Simulation summary

Within r2SCAN, Y3CoB7 [Cmcm] is found to have a resistivity × MFP, worst axis of 79.8 ×10⁻¹⁶ Ω m². Within r2SCAN, ScPd2 [C2/m] is found to have a resistivity × MFP, worst axis of 17.7 ×10⁻¹⁶ Ω m². ScMg2Ag [I4/mmm] was studied in r2SCAN, where its resistivity × MFP, worst axis equals 24.7 ×10⁻¹⁶ Ω m². CaMg2Ag3 [P4/mmm] was studied in r2SCAN, where its resistivity × MFP, worst axis equals 13.2 ×10⁻¹⁶ Ω m². Within r2SCAN, Hf2TiN2 [Pnma] is found to have a resistivity × MFP, worst axis of 29.4 ×10⁻¹⁶ Ω m². Within r2SCAN, Ca2MgPt4Sb3 [P-4m2] is found to have a resistivity × MFP, worst axis of 17.2 ×10⁻¹⁶ Ω m². Within r2SCAN+rVV10, TaS2 (tantalum disulfide) [R-3m] is found to have a resistivity × MFP, worst axis of 138 ×10⁻¹⁶ Ω m². CaCu2Al2 [I4/mmm] was studied in r2SCAN, where its resistivity × MFP, worst axis equals 10.1 ×10⁻¹⁶ Ω m². CaMg2Au2 [I4/mmm] was studied in r2SCAN, where its resistivity × MFP, worst axis equals 12.6 ×10⁻¹⁶ Ω m². La2Rh2GeSi [P4mm] was studied in r2SCAN, where its resistivity × MFP, worst axis equals 40.2 ×10⁻¹⁶ Ω m². Zr2CoRu [P4/mmm] was studied in r2SCAN, where its resistivity × MFP, worst axis equals 12.5 ×10⁻¹⁶ Ω m² and its spin polarization P of the electric current equals 22 %. Within r2SCAN, SrRhInSn [R3m] is found to have a resistivity × MFP, worst axis of 19.2 ×10⁻¹⁶ Ω m². Within r2SCAN, LiSr4Tl3 [R-3m] is found to have a resistivity × MFP, worst axis of 29.1 ×10⁻¹⁶ Ω m² and a spin polarization P of the electric current of -71 %. Within r2SCAN+rVV10, Bi3AuSe2 [P-3m1] is found to have a resistivity × MFP, worst axis of 86.9 ×10⁻¹⁶ Ω m². Ni3RuPt12 [P4/mmm] was studied in r2SCAN, where its resistivity × MFP, worst axis equals 11.4 ×10⁻¹⁶ Ω m² and its spin polarization P of the electric current equals 18 %. Pd4Cu3 [R-3m] was studied in r2SCAN, where its resistivity × MFP, worst axis equals 13.2 ×10⁻¹⁶ Ω m².